DFT results

Crystal; Symmetry; System; Functional; Remark; Effective mass of electrons [m_e]; measured
Cl2Ge3H10N2O4; P-1, #2; -; rVV10; doubtful; 0.96; -
NaAg3HfTe4; P-43m; -; DFT-PBEsol; -; 0.60; -
As6BiK3Se12; P-3, #147; -; MS1; -; 0.38; -
Be2F8Na2Sr; R-3m, #166; [11-20], [1-100] shear strain component = +3.6%; DFT-HSE06; -; 0.56; -
Br5ClCs2Ti; I4mm, #107; -; DFT-PBEsol; -; 1.82; -
Ca3Nb2O8; R-3m, #166; -; optB88-vdW; -; 0.48; -
AsKZn; P63/mmc, #194; -; DFT-r2SCAN; -; 0.08; -
WOBr4 (tungsten tetrabromide oxide); I4, #79; (001) biaxial strain, ε = -2.25%; DFT (LDA); doubtful; 0.63; -
O4Sn2Ti; P42/mbc, #135; (001) biaxial strain, ε = +3%; DFT-r2SCAN; -; 1.17; -
Sr3SiO; Pnma; -2.4% biaxial strain in the (001) plane; DFT-r2SCAN; -; 0.17; -
CdMg2S4Zn; P3m1, #156; (0001) biaxial strain, ε = -1.2%; DFT (LDA); -; 0.20; -
Cu2KPSe4; I222, #23; -; MGGAC; -; 0.65; -
AlCl6Sc; -; isolated sheet; DFT (LDA); -; 1.66; -
1T-stannic selenide; -; (10-10) biaxial strain, ε = +1.5%; DFT (LDA); -; 0.36; unstrained SnSe2 (trigonal, P-3m1): electron mass 2.9 m_e (density-of-states)
GeO3Ti; P4mm, #99; P = 4 GPa; AM05; doubtful; 1.07; -
KSeO4; P-1; +1.5% uniaxial strain along [100]; vdW-DF2; -; 1.16; -
Ag3KNa2O6; C2/m, #12; -; DFT-r2SCAN; -; 0.66; -
HgMoO4 (mercuric molybdate); C2/c, #15; -; DFT-r2SCAN; -; 0.77; -
BeHgSe5Zn3; C2, #5; C2 chemical order, 50% hetero-pairs; DFT-r2SCAN; -; 0.13; -
InMgRhZr; F-43m, #216; -; optB86b-vdW; -; 0.72; -
Al2Ga2S5Se; C2, #5; -; DFT-r2SCAN; -; 0.46; -
Sr2Y2O5; P4/mmm; -; HISS; -; 0.40; -
cubic calcium difluoride; -; (110) biaxial strain, ε = +3%; HSE03; -; 0.55; -
CsIO3 (caesium iodate); R3m, #160; (0001) biaxial strain, ε = -1.6%; BLYP; -; 0.60; -
cubic CsPbCl3; Pm-3m; -1% biaxial strain in the (001) plane; DFT-PBEsol; -; 0.24; -
CS2 (carbon bisulfide); P42/mnm, #136; -; HSE06+D3; -; 1.55; -
BIn3N8Y4; P3m1, #156; P = 10 GPa; DFT-PBEsol; -; 0.15; -
C6H10F6N2Si; P2/c, #13; P = 2 GPa; rVV10; -; 2.05; -
Ag2MgSe4Ti; I-4, #82; -; AM05; doubtful; 0.97; -
BaK2O7Ta2; I4/mmm, #139; with the lattice vectors of K2SrTa2O7; DFT-PBEsol; -; 0.42; -
AgReO4; I41cd; -; DFT-PBEsol; doubtful: two programs disagree under PBEsol; 2.73; -
F2O2Pd; P-1, #2; (100) biaxial strain, ε = +2.4%; rev-vdW-DF2; -; 2.02; -